First-principles data

DFT (r2SCAN) predicts that a Ga atom (bonded to 6 O; 3.71 Å from the defect) at an O vacancy (charge +2; the missing O was bonded to 1 In and 2 Ga; nearest metals Ga at 1.7 Å, Ga at 2.0 Å, In at 2.5 Å, Ga at 3.0 Å and Ga at 3.0 Å) in a-In-Ga-O (cation ratio In:Ga = 1:2) (remark: not checked against measurements; a learned potential made the glass; without the cell's charged background, about 0.2 eV higher per unit of positive charge; with the core hole its sign may differ) has a Ga 1s XPS binding energy shift (initial-state approximation) referenced to the mean of all Ga sites in the defect-free film of -0.08 eV and an initial-state Ga 1s core-level binding energy shift relative to the same atom in the defect-free structure of 0.09 eV.

harmonic transition-state theory on optB88-vdW//rev-vdW-DF2 gives the splitting of an acac ligand from adsorbed Ir(acac)3, giving adsorbed Ir(acac)2 and co-adsorbed acac, on the iridium (211) surface precovered with 5.5 NH per square nanometre (1.82 nm² cell, acac: acetylacetonate) (remark: the same calculation in rev-vdW-DF2 missed its lab check on clean surfaces' barriers; the layer rearranges into a higher form than its reference, and a lower one may exist; the search may have missed a lower arrangement of the layer; DFT didn't follow the whole path; may be too fast, as any rise to the separated fragments isn't counted) a log10 of the rate constant of the forward reaction in s⁻¹ at 200 °C of -4.7, a log10 of the rate constant of the forward reaction in s⁻¹ at 300 °C of -1.4, a log10 of the rate constant of the forward reaction in s⁻¹ at 400 °C of 1.0 and a log10 of the reactive sticking probability at 300 °C, assuming no blocking by the layer of -10.6.

DFT (r2SCAN) predicts that a He interstitial (He_i) in Ru2Al3 [I4/mmm, #139] (at 1 bar He, assuming no compound formation) (remark: not checked against measurements) has a common logarithm of the equilibrium He-to-host atom ratio in solid solution at 100 °C of -65.6, a common logarithm of the equilibrium He-to-host atom ratio in solid solution at 400 °C of -39.3 and a common logarithm of the equilibrium He-to-host atom ratio in solid solution at 800 °C of -27.1.

r2SCAN+rVV10 predicts that the etch step HF(g) → F (on 1 Al) + H (on 1 O) (HF splitting its H-F bond, starting over Al and O) on hydroxylated α-Al2O3(1-102) with 4.1 terminal and 4.1 bridging OH per nm² (1.22 nm² surface cell) (remark: not checked against measurements) has an energy of the product state with respect to the non-interacting reactants of -2.23 eV.

hybrid DFT (HSE06) gives a substitutional Zr impurity at the Sn site (ZrSn) in rutile stannic oxide (ground-state structure at each charge state q) (remark: not checked against measurements) a formation energy relative to the unstrained crystal at -1.5% hydrostatic volume strain, defect charge 0 of 50 meV, a formation energy relative to the unstrained crystal at +1.5% hydrostatic volume strain, defect charge 0 of -47 meV, a change in defect formation energy at -2% biaxial strain in the (001) plane for charge state 0 of 75 meV, a change in defect formation energy at +2% biaxial strain in the (001) plane for charge state 0 of -56 meV, a change in defect formation energy at -1% strain under uniaxial stress along [100], charge state 0 of 7 meV and a change in defect formation energy at +1% strain under uniaxial stress along [100], charge state 0 of -7 meV.

HSE06 on r2SCAN+rVV10 geometries predicts that antipolar orthorhombic (Pbca) ZrO2 doped with 6.25 cat.% Ca, charge-compensated by oxygen vacancies on 3.12% of the O sites (+2% biaxial strain relative to the polar phase's (111) plane, lowest-energy orientation for this phase, one Zr30Ca2O62 SQS cell) (remark: not checked against measurements) has a theoretical band gap (counting any defect levels) of 5.23 eV.

DFT (r2SCAN) gives Pt at the Σ11 (113)[1-10] symmetric tilt grain boundary of fcc Cu (A = 0.85 nm² per solute) (remark: not checked against measurements) a surface segregation energy from a substitutional site in bulk Cu, solute left at its as-cleaved site (negative if bound) of 0.16 eV.

r2SCAN ΔSCF on r2SCAN+rVV10 geometries gives a surface O atom (bonded to H and 3 Mg, and to Zn of the adsorbate; donating an H bond to O; 0.2 Å above the adsorbate-free surface's top heavy atom) beside intact adsorbed ZnEt2 on hydroxyl-covered MgO(111) bearing 13.1 bridge-bonded OH per nm² (surface coverage 1.09 nm⁻²) (remark: its lab check passed, but had no case like this) a binding energy Eb of the oxygen 1s level with respect to the vacuum level of the surface without adsorbates (calibrated to one measured line) of 534.27 eV, a binding energy offset of the oxygen 1s photoemission peak from the substrate's own peak of 2.04 eV, a ΔBE_initial(O 1s) vs. substrate peak of 1.77 eV and a final-state relaxation term in BE(O 1s) − BE(substrate O 1s) of 0.27 eV.